Within DFT-r2SCAN, monoclinic KVO2(SeO4)·3H2O (P21, #4) is found to have a CBM effective mass of 3.70 m₀.
Within DFT-r2SCAN, tetragonal Sc3AgAu2 (P4/mmm, #123) (remark: metallic, and in good metals electrons carry most of the heat) is found to have a bulk/shear modulus ratio of 2.67, a longitudinal sound velocity of 4.20 km s⁻¹, a S-wave velocity VS of 2.10 km s⁻¹, an average sound velocity of 2.35 km s⁻¹, a Debye temp. of 260 K and a minimum lattice thermal conductivity κ_min of 0.64 W/m·K.
triclinic CaCr(CO3)2 (P-1, #2) was studied in r2SCAN+U, where its rate of change of the band gap with pressure equals -72.4 meV/GPa, its calculated volumetric deformation potential of the energy gap equals 5.49 eV, its calculated volume deformation potential of the minimum direct band gap equals 5.85 eV, its fractional change in magnetic moment per fractional change in volume equals 0.13 and its bulk modulus −V(∂P/∂V) equals 75.8 GPa.
Within r2SCAN+U, kosmochlor (NaCrSi2O6) is found to have a Bader volume averaged over Na sites of 7.7 Å3, a Bader volume averaged over Cr sites of 7.7 Å3, a Bader volume averaged over Si sites of 2.7 Å3 and a Bader volume averaged over O sites of 14.0 Å3.